{"compound": "ScCoSi", "space_group": "P-62m", "system": "(11-21) surface", "method": "RPBE", "remark": "on the ScSi side of (11−21), next to Co, Sc and Si", "RPBE energy barrier for N2 dissociation from the molecularly adsorbed state [eV]": 0.97, "dissociative adsorption barrier of gas-phase N2 (RPBE) [eV]": 0.07, "RPBE energy of N2 fragments coadsorbed on neighboring sites [eV]": -2.09, "DFT-RPBE transition state energy for dissociative chemisorption of N2 [eV]": 0.07}
{"compound": "Fe23B6", "space_group": "Cmmm", "system": "(010) surface", "method": "RPBE", "remark": "on the second side of (010), next to B and Fe", "RPBE energy barrier for N2 dissociation from the molecularly adsorbed state [eV]": 2.99, "dissociative adsorption barrier of gas-phase N2 (RPBE) [eV]": 2.55, "RPBE energy of N2 fragments coadsorbed on neighboring sites [eV]": -0.16, "DFT-RPBE transition state energy for dissociative chemisorption of N2 [eV]": 2.55}